| Formula | System | Functional | Remark | Result |
|---|---|---|---|---|
| OH-terminated amorphous HfO₂ (6.7 OH nm⁻²) | reaction C5H10F3OSi* + H* → C5H11F3OSi at a full inhibitor layer of (dimethylamino)dimethyl(3,3,3-trifluoropropyl)silane (bound by SiMe2(C2H4CF3)(NMe2) + H* → SiC5H10F3* + C2H7N; 1.7 per nm²), slab cell with a surface area of 1.19 nm² | transition-state theory on r2SCAN+rVV10 | this method missed its lab check on layers' densities and losses; one patch of a glass that a learned potential made | log10(r_net / s⁻¹) per site at 150 °C, competing reactions neglected -8.5; log10(r_net / s⁻¹) per site at 250 °C, competing reactions neglected -3.1; log10(r_net / s⁻¹) per site at 350 °C, competing reactions neglected 0.5; log10(r_net / s⁻¹) per site at 450 °C, competing reactions neglected 3.0 |
| SiO₂ (amorphous, dried, strained exposed Si, 1.4 free OH/nm²) | reaction Ru(tmm)(CO)3 → Ru(tmm)(CO)2* + CO (Ru(tmm)(CO)3 = tricarbonyl(trimethylenemethane)ruthenium) at a full inhibitor layer of (dimethylamino)trimethylsilane (bound by SiMe3(NMe2) → SiC3H9* + C2H6N*; 0.7 per nm²), in-plane cell area 1.45 nm², pressure of the gas 10 Pa | transition-state theory on HSE06-D3(BJ)//r2SCAN+rVV10 | not checked against measurements; one patch of a glass that a learned potential made; the slab has a lower form; with estimated vibrations | log10(r_net / s⁻¹) per site at 150 °C, competing reactions neglected -11.7; log10(r_net / s⁻¹) per site at 250 °C, competing reactions neglected -9.7; log10(r_net / s⁻¹) per site at 350 °C, competing reactions neglected -8.3 |
| bare Cu(111) slab | reaction HfCp(OMe)3 → Hf(C5H5)(OMe)2* + OMe* (HfCp(OMe)3 = (cyclopentadienyl)trimethoxohafnium) at a full inhibitor layer of butanethiol (bound by BuSH → C4H9S* + ½ H2; 6.1 per nm²), in-plane cell area 1.48 nm², pressure of the gas 10 Pa | transition-state theory on r2SCAN+rVV10 | not checked against measurements; a surface atom is drawn up, over an unknown barrier; from a constrained structure, not a true saddle; the final products' energy is unknown; with estimated vibrations | log10(r_net / s⁻¹) per site at 150 °C, competing reactions neglected -48.7; log10(r_net / s⁻¹) per site at 250 °C, competing reactions neglected -40.2; log10(r_net / s⁻¹) per site at 350 °C, competing reactions neglected -34.4 |
| bare W(110) slab | reaction HfCl4 → HfCl3* + Cl* at a full inhibitor layer of pinacolborane (bound by HBpin → BC6H12O2* + ½ H2; 2.7 per nm²), in-plane cell area 1.48 nm², pressure of the gas 10 Pa | transition-state theory on rev-vdW-DF2//r2SCAN+rVV10 | not checked against measurements; from a constrained structure, not a true saddle; the inhibitors move aside, over an unknown barrier; the product can fall back, so it assumes a further step that takes 1 s; the top may be a constrained point on the way into the layer; with estimated vibrations | log10(r_net / s⁻¹) per site at 150 °C, competing reactions neglected -11.6; log10(r_net / s⁻¹) per site at 250 °C, competing reactions neglected -12.0; log10(r_net / s⁻¹) per site at 350 °C, competing reactions neglected -12.3 |
| bare TiN(100) slab | reaction AlHMe2 → C2H6Al* + H* (by C-H scission, on the surface's metal atoms; AlHMe2 = hydridodimethylaluminium) at a full inhibitor layer of butanethiol (bound by BuSH → C4H9S* + ½ H2; 5.6 per nm²), less one molecule per cell,, in-plane cell area 1.78 nm², pressure of the gas 10 Pa | transition-state theory on r2SCAN+rVV10 | not checked against measurements; assumes that the H is carried off; from a constrained structure, not a true saddle; other bonds change too; the inhibitors move aside, over an unknown barrier; the reference layer relaxed to a lower form; with estimated vibrations | log10(r_net / s⁻¹) per site at 150 °C, competing reactions neglected -3.9; log10(r_net / s⁻¹) per site at 250 °C, competing reactions neglected -3.6; log10(r_net / s⁻¹) per site at 350 °C, competing reactions neglected -3.4 |